Computed values

## La3SiN3Se2 (space group R-3, no. 148)
r2SCAN meta-GGA results
E_f: -1.94 eV atom⁻¹

## SrZn2Al (space group Pnma, no. 62)
r2SCAN meta-GGA results
E_f: -0.26 eV atom⁻¹

## Fr2CuH3 (space group C2/c)
r2SCAN meta-GGA results
E_f: -0.14 eV atom⁻¹

## Mn4ZnAlC2 (space group P-6m2, no. 187)
r2SCAN meta-GGA results
E_f: -0.14 eV atom⁻¹

## Rb5Pu2F12 (space group C2/m)
r2SCAN meta-GGA results
E_f: -3.48 eV atom⁻¹

## Mg4Zn3 (space group P6/mmm)
r2SCAN meta-GGA results
E_f: -0.07 eV atom⁻¹

## MgVNi2 (space group P4/mmm, no. 123)
r2SCAN meta-GGA results
E_f: -0.11 eV atom⁻¹

## C12H10BiCl3N2 (space group P-1)
r²SCAN+rVV10 results
E_f: -0.17 eV atom⁻¹

## Cs3Cd2PuCl9 (space group P-3m1, no. 164)
r²SCAN+rVV10 results
E_f: -2.03 eV atom⁻¹

## NaLi2LaCl6 (space group R3, no. 146)
r2SCAN meta-GGA results
E_f: -2.31 eV atom⁻¹

## SrCrN2 (space group P21/c, no. 14)
r2SCAN meta-GGA results
E_f: -0.95 eV atom⁻¹

## BiCuS2 (space group R-3m, no. 166)
r²SCAN+rVV10 results
E_f: -0.24 eV atom⁻¹
expt.: BiCuS2 (Pnma): formation enthalpy -138.2 kJ/mol (298 K, EMF)

## Ag2CoF5 (space group Pbam)
r²SCAN+U+rVV10 results
E_f: -1.65 eV atom⁻¹

## K4Ac3PaSe8 (space group R-3m, no. 166)
r²SCAN+rVV10 results
E_f: -1.94 eV atom⁻¹

## Cu5MgCl12 (space group C2/m, no. 12)
r²SCAN+U+rVV10 results
E_f: -0.97 eV atom⁻¹

## GeV2S4 (space group C2/m, no. 12)
r2SCAN meta-GGA results
E_f: -0.89 eV atom⁻¹